Calculations on cyclo[CCCHCH(O)CH]* on Rh(100) with rev-vdW-DF2 (remark: this method missed its lab check) yield a formation energy relative to H2O(g), CH4(g) and H2(g) of 5.80 eV.

With r2SCAN+rVV10//rev-vdW-DF2, we obtain for Al(CH3)3Cl adsorbed on Ni(111) (remark: the same calculation in rev-vdW-DF2 missed its lab check; a bond is so stretched that an adsorbate may be little more than its pieces) a ΔEf [Al(s), CH4(g), HCl(g), H2(g) reference] of -1.18 eV.

With HISS, we obtain for a Ga vacancy near the SiO2 interface on both polar faces of GaN (5.9 Å into GaN from interface 1, Ga-face (0001) GaN against SiO2, site bonded to 4 N, EF at the GaN VBM, μ_Ga from α-Ga) (remark: one site in one model; the defect moves or rebonds away from this site; a hybrid's energy for a metal is a doubtful reference; not checked against measurements) an E_f (q = +2) of 6.35 eV.

With r2SCAN+rVV10//rev-vdW-DF2, we obtain for SiF3 adsorbed on Si-terminated PtSi(011) (axes b < a < c) with 10.1 Si per nm² adsorbed beforehand (slab cell with a surface area of 1.58 nm²) (remark: the same calculation in rev-vdW-DF2 missed its lab check on clean surfaces) a formation energy relative to HF(g), SiH4(g) and H2(g) of -4.78 eV and a ΔΔE_ads vs. clean surface (positive = weaker binding) of 0.30 eV.

With HISS, we obtain for O-vacancy defect near the interface between Al2SiO5 and GaN(0001) (5.0 Å into the amorphous Al2SiO5 from interface 1, the Ga face, (0001), of GaN against Al2SiO5, at a site bonded to 2 Al + 1 Si, Fermi level at the VBM of GaN, against O2 molecules) (remark: one site in one model; not checked against measurements) an E_f (q = +1) of 3.72 eV and an E_f (q = 0) of 6.17 eV.

With DD-PBE0, we obtain for N on O's site in amorphous Ga-Zn oxide (Ga:Zn = 1:2) (at an O site originally bonded to Ga at 1.86 Å, Ga at 1.88 Å, Zn at 1.96 Å, Fermi level at the conduction band minimum, against ½N2 and ½O2) (remark: a learned potential made the glass; not checked against measurements, and a related check on crystals missed; one site in one model) an E_f (q = +1) of 6.64 eV and an E_f (q = -1) of 2.76 eV.

Calculations on interstitial H in the near-interface region of the Si3N4/GaN(1-100) system (3.4 Å into the amorphous Si3N4 from interface 2, bonded to 1 N at charge +1, bonded to 1 Si at charge -1, Fermi level at the VBM of GaN, against H2 molecules) with HISS (remark: one site in one model; not converged with the cell's size; not checked against measurements) yield an E_f (q = +1) of -3.71 eV.

Calculations on interstitial Cl in amorphous In-Zn oxide (In:Zn = 1:2) (at a site where it rests at charge -1 as a chloride ion, with Cl bonded to Zn at 2.33 Å, Zn at 2.51 Å, Zn at 2.66 Å, Fermi level at the conduction band minimum, against ½Cl2) with HSE06 (relaxed in HSE06) (remark: a learned potential made the glass; not checked against measurements; one site in one model; includes a lasting rearrangement of the glass) yield an E_f (q = -1) of -0.95 eV.